{"formula": "Sn3MoS4Te4", "sg": "Cm, No. 8", "case": "neutral Mo antisite on the Te site (3-fold site), simulation box of 24 atoms", "xc": "r2SCAN", "density of states within about 0.4 eV of the Fermi level [states/eV per atom]": 0.359}
{"formula": "NbTi2HfN4", "sg": "P4mm, No. 99", "case": "substitutional Fe impurity at the Ti site (site 1 of 2), 1 out of 8", "xc": "PBEsol", "substitution energy [eV]": 3.88}